| Formula | Symmetry | Case | Method | Remark | Volume [Å³/atom] |
|---|---|---|---|---|---|
| Ru2Ga3 | I4/mmm | +0.75% uniaxial strain along [100] | r2SCAN+D3(BJ)-ATM+SOC | - | 13.7 |
| AgZnGa6 | P4/mmm | - | HSE06 | - | 17.9 |
| TaNb2Mo2Rh | I4mm | pressure: 12 GPa | N12 | - | 15.5 |
| La3Fe6Si2Ge | C2/m | - | PBEsol | doubtful: it relaxed to a cell whose proportions differ from the given one's by over 8% | 17.9 |
| In2GaN3 | P-3m1 | - | PBEsol | - | 11.5 |
| Ta2NbRu | P4/mmm | - | OFR2 | - | 16.4 |
| HfTaAsP | P63mc | - | PBEsol | - | 17.4 |
| LaY2Cu | P4mm | - | HSE12s | - | 29.6 |